First-principles data

formula, space group, method, Re εr at 633 nm wavelength, imaginary part of the relative permittivity at 633 nm
platinum germanide (Pt3Ge2), "Cmcm, No. 63", r2SCAN meta-GGA, -3.0, 20
intermetallic HfPt2Au, "P4/mmm, No. 123", r2SCAN meta-GGA, 16, 20
Ca2AlGe2, C2/m, r2SCAN meta-GGA, 13, 18
intermetallic AgZn7Al12, "R-3, No. 148", r2SCAN meta-GGA, -50, 19
intermetallic Ti2FeNi9, "P4/mmm, No. 123", r2SCAN meta-GGA, -5.5, 41
scandium palladium gallium silicide (Sc2Pd4GaSi), "Amm2, No. 38", r2SCAN meta-GGA, -0.30, 17
strontium silver bismuth antimonide (Sr2Ag4BiSb3), "P-4m2, No. 115", r2SCAN+rVV10, 12, 10
LiBaRh2As2, P-3m1, r2SCAN meta-GGA, -0.47, 15
intermetallic CaPdSn4, "Cmmm, No. 65", r2SCAN meta-GGA, -13, 21
Mg2Ag7Sn2, C2/m, r2SCAN meta-GGA, -13, 20
Ca3Cu2Al7, R-3m, r2SCAN meta-GGA, -6.8, 21
intermetallic Sc2IrPd, "P4/mmm, No. 123", r2SCAN meta-GGA, -3.6, 11
lanthanum platinum germanide (LaPtGe3), "P2/m, No. 10", r2SCAN meta-GGA, 4.5, 18
Ag4SF2, P2/m, r2SCAN meta-GGA, 3.8, 3.6
Ca2Zn7In, P-4m2, r2SCAN meta-GGA, -12, 13
yttrium silver oxide (YAgO), "Cmce, No. 64", r2SCAN meta-GGA, -0.39, 3.6
intermetallic YPdAuSn, "F-43m, No. 216", r2SCAN meta-GGA, -13, 8.9
Y6P3Se2S, "C2/m, No. 12", r2SCAN meta-GGA, 1.6, 1.3
intermetallic HfPdPtAu, "I-4m2, No. 119", r2SCAN meta-GGA, 12, 29
intermetallic LaCuAuIn, "F-43m, No. 216", r2SCAN meta-GGA, -11, 12
intermetallic Zr2Rh2Ga, "Immm, No. 71", r2SCAN meta-GGA, -1.0, 17
lithium samarium germanide (Li8Sm7Ge10), "Cmmm, No. 65", r2SCAN meta-GGA, 8.7, 17
barium platinum silicide (BaPtSi4), "C2/m, No. 12", r2SCAN meta-GGA, 6.4, 23
intermetallic Rh3AgZn4, "P4/mmm, No. 123", r2SCAN meta-GGA, -3.3, 18
platinum copper germanide (Pt7CuGe2), "I4/mmm, No. 139", r2SCAN meta-GGA, -5.8, 21
intermetallic YScCu2, "P4/mmm, No. 123", r2SCAN meta-GGA, -2.7, 7.3
intermetallic AuZn3, "P6_3/mmc, No. 194", r2SCAN meta-GGA, 14, 22
intermetallic CaCu2In3, "P6/mmm, No. 191", r2SCAN meta-GGA, -7.9, 18
intermetallic Mn3Zn, "P4/mmm, No. 123", r2SCAN meta-GGA, 0.04, 13
Hf5ZrZn6, Immm, r2SCAN meta-GGA, 6.5, 27
intermetallic LaScNi4Ga2, "P-6m2, No. 187", r2SCAN meta-GGA, 0.55, 16
yttrium copper antimonide (Y2CuSb4), "P-4m2, No. 115", r2SCAN+rVV10, 1.3, 9.5